{"compound": "holmium cadmium germanide Ho2CdGe2", "space_group": "P4/mbm", "method": "r2SCAN", "mean net atomic charge of Ho from Bader analysis [e]": 1.49, "mean net atomic charge of Cd from Bader analysis [e]": -0.38, "mean net atomic charge of Ge from Bader analysis [e]": -1.30}
{"compound": "Na3CaEu2BiSb2", "space_group": "Amm2", "method": "r²SCAN+rVV10", "mean net atomic charge of Na from Bader analysis [e]": 0.77, "mean net atomic charge of Ca from Bader analysis [e]": 1.40, "mean net atomic charge of Eu from Bader analysis [e]": 1.25, "mean net atomic charge of Bi from Bader analysis [e]": -2.08, "mean net atomic charge of Sb from Bader analysis [e]": -2.06}
{"compound": "BaAu9Bi2", "space_group": "R-3m", "method": "r2SCAN", "mean net atomic charge of Ba from Bader analysis [e]": 1.41, "mean net atomic charge of Au from Bader analysis [e]": -0.26, "mean net atomic charge of Bi from Bader analysis [e]": 0.46}
{"compound": "intermetallic CsK3Mg2Sn2", "space_group": "Pm", "method": "r2SCAN", "mean net atomic charge of Cs from Bader analysis [e]": 0.62, "mean net atomic charge of K from Bader analysis [e]": 0.74, "mean net atomic charge of Mg from Bader analysis [e]": 1.06, "mean net atomic charge of Sn from Bader analysis [e]": -2.48}
{"compound": "intermetallic La3Au4Zn7", "space_group": "C2/m", "method": "r2SCAN", "mean net atomic charge of La from Bader analysis [e]": 1.56, "mean net atomic charge of Au from Bader analysis [e]": -1.21, "mean net atomic charge of Zn from Bader analysis [e]": 0.02}
{"compound": "barium aluminum telluride Ba2AlTe4", "space_group": "P21/m", "method": "r²SCAN+rVV10", "mean net atomic charge of Ba from Bader analysis [e]": 1.42, "mean net atomic charge of Al from Bader analysis [e]": 1.96, "mean net atomic charge of Te from Bader analysis [e]": -1.20}
{"compound": "intermetallic Tb6Ni2Sn", "space_group": "Immm", "method": "r2SCAN", "mean net atomic charge of Tb from Bader analysis [e]": 0.95, "mean net atomic charge of Ni from Bader analysis [e]": -1.80, "mean net atomic charge of Sn from Bader analysis [e]": -2.09}
{"compound": "intermetallic LiAcPt2Sn2", "space_group": "P-3m1", "method": "r2SCAN", "mean net atomic charge of Li from Bader analysis [e]": 0.87, "mean net atomic charge of Ac from Bader analysis [e]": 1.82, "mean net atomic charge of Pt from Bader analysis [e]": -1.62, "mean net atomic charge of Sn from Bader analysis [e]": 0.28}
{"compound": "intermetallic CaPd3Ga2", "space_group": "P6/mmm", "method": "r2SCAN", "mean net atomic charge of Ca from Bader analysis [e]": 1.46, "mean net atomic charge of Pd from Bader analysis [e]": -0.69, "mean net atomic charge of Ga from Bader analysis [e]": 0.30}
{"compound": "rubidium sodium hafnium chloride RbNaHfCl6", "space_group": "P-31c", "method": "r²SCAN+rVV10", "mean net atomic charge of Rb from Bader analysis [e]": 0.89, "mean net atomic charge of Na from Bader analysis [e]": 0.88, "mean net atomic charge of Hf from Bader analysis [e]": 2.52, "mean net atomic charge of Cl from Bader analysis [e]": -0.72}
{"compound": "Fr2RaI4", "space_group": "C2/m", "method": "r²SCAN+rVV10", "mean net atomic charge of Fr from Bader analysis [e]": 0.83, "mean net atomic charge of Ra from Bader analysis [e]": 1.54, "mean net atomic charge of I from Bader analysis [e]": -0.80}
{"compound": "lead oxide PbO2", "space_group": "Pnma", "method": "r2SCAN", "mean net atomic charge of Pb from Bader analysis [e]": 2.15, "mean net atomic charge of O from Bader analysis [e]": -1.08}